Calculations on a pair made of a Sn substitutional on Si and an interstitial H atom in α-quartz SiO₂ (charge 0, spin 1/2, about C1 symmetry, nucleus: Sn with 3 O at 1.94 to 2.01 Å, part of the defect and with the most spin) with r²SCAN on HSE06 geometries yield a site spin magnetisation (Voronoi-cell integration) of 0.481 electrons.
With PBEsol on HSE06 geometries, we obtain for an interstitial H atom in diamond cubic Si (Fd-3m) (charge 0, spin 1/2, about D3d symmetry, nucleus: Si with 4 Si at 2.34 to 2.36 Å, 3.55 Å from the atom with the most spin, mean of 6 alike) (remark: this charge is never the stable one; probably depends on the cell's size) a site spin magnetisation (Voronoi-cell integration) of 0.013 electrons.
Calculations on an interstitial Fe atom in β-Si₃N₄ (P6₃/m) (charge -2, spin 1, about Cs symmetry, nucleus: Si with 4 N at 1.71 to 1.74 Å, 3.69 Å from the atom with the most spin, mean of 2 alike) with HSE06 hybrid DFT yield a site spin magnetisation (Voronoi-cell integration) of -0.003 electrons, a s-projected spin magnetization within the atom's PAW sphere of -0.002 electrons and an atomic p spin population ρp (PAW sphere) of -0.002 electrons.
With PBEsol on HSE06 geometries, we obtain for a Mg substitutional on Si in 4H-SiC (4H polytype, charge -1, spin 1/2, on the quasi-cubic site of Si, about Cs symmetry, nucleus: Si with 4 C at 1.86 to 1.89 Å, 1.86 Å from the atom with the most spin) (remark: a mean over unlike nuclei or directions) a site spin magnetisation (Voronoi-cell integration) of 0.008 electrons.
Calculations on a pair made of an O substitutional on As and a missing Ga atom in cubic GaAs (charge -1, spin 1/2, about Cs symmetry, nucleus: As with 4 Ga at 2.45 to 2.47 Å, 4.16 Å from the atom with the most spin, mean of 2 alike, the lower in isotropic coupling's size of 2 such) with HSE06 hybrid DFT yield a site spin magnetisation (Voronoi-cell integration) of 0.021 electrons and an atomic p spin population ρp (PAW sphere) of 0.012 electrons.
Calculations on a pair made of a Ti substitutional on Hf and a missing O atom in m-HfO₂ (charge -1, spin 1/2, on the O site with 3 Hf at a mean 2.08 Å, about C1 symmetry, nucleus: Hf with 6 O at 2.03 to 2.27 Å, 3.31 Å from the atom with the most spin) with PBEsol on HSE06 geometries yield a site spin magnetisation (Voronoi-cell integration) of -0.020 electrons.
With PBEsol on HSE06 geometries, we obtain for a pair made of a Fe substitutional on Ga and a missing N atom in wurtzite GaN (P6₃mc) (charge +2, spin 2, about Cs symmetry, nucleus: Fe with 3 N at 1.93 Å, part of the defect and with the most spin) a site spin magnetisation (Voronoi-cell integration) of 3.512 electrons.
With HSE06 hybrid DFT, we obtain for a pair made of a N substitutional on O and a missing O atom in zircon-type HfSiO₄ (charge 0, spin 1/2, about Cs symmetry, nucleus: Si with 1 N at 1.63 Å and 2 O at 1.64 Å, with the most spin) (remark: this charge is never the stable one) a site spin magnetisation (Voronoi-cell integration) of 0.462 electrons, a s-projected spin magnetization within the atom's PAW sphere of 0.033 electrons, an atomic p spin population ρp (PAW sphere) of 0.100 electrons and a Nd↑ − Nd↓ in the atom's PAW sphere of 0.025 electrons.